When a tin substitutional on silicon (SnSi) in ordered AgGe₀.₅Si₀.₅Te₂ [Fmm2] (25% Sn doping) is calculated with PBEsol, the density of states N(E) averaged over approximately EF ± 0.4 eV is 0.281 states/eV per atom. We ran PBEsol on a phosphorus substitutional on nitrogen (PN) in In₃NAsSb [Imm2] (on 1 of 5 sublattice sites) (remark: doubtful: it relaxed to a cell whose proportions differ from the given one's by over 8%) and found that its density of states N(E) averaged over approximately EF ± 0.4 eV is 0.216 states/eV per atom. We ran BEEF-vdW on an indium substitutional on cadmium (InCd) in PrNi₄Cd [F-43m] (on 1 of 4 sublattice sites) and found that its density of states N(E) averaged over approximately EF ± 0.4 eV is 1.355 states/eV per atom, its spin polarisation near the Fermi level is 61.40 %, its net spin magnetization integrated over the cell is 5.568 μB and its largest single-site spin moment (m_max) is 1.840 μB. When Re substituting for Mn in V2MoMn [P4/mmm] (1 in 8) is calculated with SOGGA, the density of states N(E) averaged over approximately EF ± 0.4 eV is 0.626 states/eV per atom. We ran PBEsol on a neutral germanium-on-silicon antisite defect (GeSi) (next to 5 Si and 5 W) in W₃GeSi₅ [Fmm2] (calculated in a cell of 27 atoms) and found that its density of states N(E) averaged over approximately EF ± 0.4 eV is 0.154 states/eV per atom. We ran SOGGA on rock-salt InAs [Fm-3m] and found that its density of states N(E) averaged over approximately EF ± 0.4 eV is 0.553 states/eV per atom. We ran HSE06 on TiPt5P [P4/mmm] and found that its density of states N(E) averaged over approximately EF ± 0.4 eV is 0.389 states/eV per atom. When La₂Pt₃InGe₄ [P-4m2] is calculated with r2SCAN+D3(BJ)-ATM+SOC, the density of states N(E) averaged over approximately EF ± 0.4 eV is 0.317 states/eV per atom. When the neutral ruthenium vacancy (VRu) in Nb₅Ru [P4/mmm] (calculated in a cell of 24 atoms) is calculated with HSE06, the density of states N(E) averaged over approximately EF ± 0.4 eV is 0.820 states/eV per atom. When a silver substitutional on copper (AgCu) (site 1 of 2) in Au₅Cu₃ [P4/mmm] (16.7% Ag doping) is calculated with HSE06, the density of states N(E) averaged over approximately EF ± 0.4 eV is 0.234 states/eV per atom. We ran r2SCAN+D3(BJ) on BiSb₂Te₄ [R-3m] (remark: doubtful) and found that its density of states N(E) averaged over approximately EF ± 0.4 eV is 0.451 states/eV per atom. We ran PBEsol on NbAgIn₂ [P4/mmm] and found that its density of states N(E) averaged over approximately EF ± 0.4 eV is 0.400 states/eV per atom. When YFe₂Ga₂C [P4/mmm] is calculated with HSE06, the density of states N(E) averaged over approximately EF ± 0.4 eV is 0.255 states/eV per atom. When the neutral silver vacancy (VAg) (site 3 of 3) in La₄PdAg₃ [Pmm2] (calculated in a cell of 32 atoms) is calculated with HISS, the density of states N(E) averaged over approximately EF ± 0.4 eV is 0.798 states/eV per atom. We ran r2SCAN on a palladium substitutional on zirconium (PdZr) in Zr₃O [R-3c] (on 1 of 24 sublattice sites) and found that its density of states N(E) averaged over approximately EF ± 0.4 eV is 0.610 states/eV per atom. When a sulfur substitutional on nitrogen (SN) (site 4 of 4) in In₅N₄P [Cm] (on 1 of 12 sublattice sites) is calculated with MS-B86bl, the density of states N(E) averaged over approximately EF ± 0.4 eV is 0.094 states/eV per atom. We ran PBEsol on an iridium substitutional on cobalt (IrCo) in Nb₃Co [Pm-3n] (on 1 of 8 sublattice sites) and found that its density of states N(E) averaged over approximately EF ± 0.4 eV is 1.020 states/eV per atom. We ran PBEsol on MgZr₃Sc₃Sn [Pm] and found that its density of states N(E) averaged over approximately EF ± 0.4 eV is 1.242 states/eV per atom, its G_VRH is 40.48 GPa, its E_VRH is 103.7 GPa, its highest phonon frequency at q = 0 for the cell used in the calculation is 258.5 cm⁻¹, its energy of mixing ΔE_mix (reference states: MgZr₆Sn and MgSc₆Sn, both in space group P-6m2) is 28.59 meV atom⁻¹ and its polycrystalline Poisson's ratio ν (Hill average) is 0.281. When Sc₄Ru₇Ge₆ [Im-3m] is calculated with vdW-DF3-opt1, the density of states N(E) averaged over approximately EF ± 0.4 eV is 0.751 states/eV per atom. When an arsenic substitutional on tellurium (AsTe) in ordered PtSe₁.₅Te₀.₅ [P2/m] (on 1 of 4 sublattice sites) is calculated with MS-PBEl, the density of states N(E) averaged over approximately EF ± 0.4 eV is 0.230 states/eV per atom. When a neutral lead-on-barium antisite defect (PbBa) in Ba₂PbRuO₆ [I4/m] (calculated in a cell of 30 atoms) is calculated with r2SCAN+rVV10, the density of states N(E) averaged over approximately EF ± 0.4 eV is 0.143 states/eV per atom, the spin polarisation near the Fermi level is 12.54 %, the net spin magnetization integrated over the cell is 9.059 μB and the largest single-site spin moment (m_max) is 1.817 μB. When a silver substitutional on rhodium (AgRh) in TaNbMoRh [F-43m] (on 1 of 8 sublattice sites) is calculated with r2SCAN+D3(BJ), the density of states N(E) averaged over approximately EF ± 0.4 eV is 0.804 states/eV per atom. When a neutral Au vacancy (next to 3 Au) in Sr2Au3Ga [Pmm2] (24-atom cell) is calculated with mBEEF, the density of states N(E) averaged over approximately EF ± 0.4 eV is 0.501 states/eV per atom. When VWMoRu [F-43m] is calculated with HSE06, the density of states N(E) averaged over approximately EF ± 0.4 eV is 0.764 states/eV per atom.